Calculated properties

At the PET-OMAD-S (machine-learned potential) level, Al2CS (No. 156) shows a bulk modulus of 98 GPa.